DFT results

Crystal; Space group; Functional; Remark; Energy of formation [eV per atom]
Cd2Hg3S3Te3Zn; Cm; WC; doubtful: it includes the strain energy of another functional's geometry; -0.30